Computed values

short-circuited Ru(0001)/Pca2_1-Hf0.5Zr0.5O2(111)/Ru(0001) heterostructure, 6 cation planes thick, ordered alloy, hcp Ru strained to fit the film, abrupt single-domain model, polarization counted from cubic fluorite, with 1 O removed for each outermost cation at its top interface, polarized away from the top interface, at the interface that the polarization points away from by r²SCAN+rVV10 (remark: not checked against measurements) => distance from the film's outermost cations to the electrode's first plane 2.38 Å, buckling of the electrode's first plane 0.19 Å, Bader charge of the nearer half of the electrode -5.24 e/nm²
wurtzite-structured AlN(0001) thin film with ruthenium (0001) top and bottom electrodes shorted together, 10 cation planes thick, hcp Ru strained to fit the film, abrupt single-domain model, at the interface that the polarization points away from by r²SCAN+rVV10 (remark: not checked against measurements) => distance from the film's outermost cations to the electrode's first plane 2.64 Å, buckling of the electrode's first plane 0.05 Å, Bader charge of the nearer half of the electrode 2.91 e/nm², mean Bader charge of the film's outermost N -2.08 e, greatest height of the film's N beyond its outermost cations 0.61 Å